DFT results

Compound; Space group; Case; Method; E_form [eV]
rhombohedral Mg2Pd4AuBi; R-3m, No. 166; neutral vacancy on the gold sublattice (V_{Au}), 32-atom cell, from the pure elements; GGA-PBEsol; 1.86